{"compound": "polar orthorhombic HfO₂", "space_group": "Pca2₁", "system": "titanium-fluorine pair (Ti(Hf)–F(O)), charge 0, spin 1/2, on the O site with 3 Hf at a mean 2.10 Å, about C1 symmetry, nucleus: Hf with 7 O at 2.04 to 2.23 Å, 3.33 Å from the atom with the most spin", "method": "DD-PBE0 on HSE06 geometries", "remark": "the electron may be partly the host's own", "local spin population from Voronoi analysis [electrons]": 0.002}
{"compound": "monoclinic ZrO2", "space_group": "P21/c", "system": "F on O's site next to F on O's site, charge +1, spin 1/2, on the O site with 3 Zr at a mean 2.09 Å and the O site with 3 Zr at a mean 2.09 Å, about C1 symmetry, nucleus: F with 3 Zr at 2.15 to 2.29 Å, part of the defect, 2.21 Å from the atom with the most spin", "method": "PBEsol on HSE06 geometries", "local spin population from Voronoi analysis [electrons]": 0.037}
{"compound": "4H-SiC", "system": "phosphorus-phosphorus pair (P(Si)–P(C)), 4H polytype, charge +1, spin 1/2, on the hexagonal site of C and the quasi-cubic site of Si, about Cs symmetry, nucleus: Si with 4 C at 1.88 to 1.89 Å, 2.77 Å from the atom with the most spin, mean of 2 alike", "method": "r²SCAN on HSE06 geometries", "remark": "this charge is never the stable one", "local spin population from Voronoi analysis [electrons]": 0.043}
{"compound": "diamond cubic Si", "system": "selenium-gold pair (Se(Si)–Au(Si)), charge +2, spin 1/2, about Cs symmetry, nucleus: Au with 3 Si at 2.41 to 2.43 Å and 1 Se at 2.71 Å, part of the defect, 2.41 Å from the atom with the most spin", "method": "HSE06 hybrid DFT", "local spin population from Voronoi analysis [electrons]": 0.177, "atomic s spin population ρ_s (PAW sphere) [electrons]": -0.004, "net p-electron spin within the atom's projector augmented-wave sphere [electrons]": 0.090, "N_d↑ − N_d↓ in the atom's PAW sphere [electrons]": 0.027}
{"compound": "HfZrO4", "space_group": "Pc", "system": "Co on Hf's site, polar orthorhombic phase, Hf and Zr in alternate (001) planes, charge -2, spin 3/2, about C1 symmetry, nucleus: Co with 6 O at 2.08 to 2.28 Å, part of the defect and with the most spin", "method": "HSE06 hybrid DFT", "local spin population from Voronoi analysis [electrons]": 2.771, "atomic s spin population ρ_s (PAW sphere) [electrons]": 0.009, "net p-electron spin within the atom's projector augmented-wave sphere [electrons]": 0.012, "N_d↑ − N_d↓ in the atom's PAW sphere [electrons]": 2.736}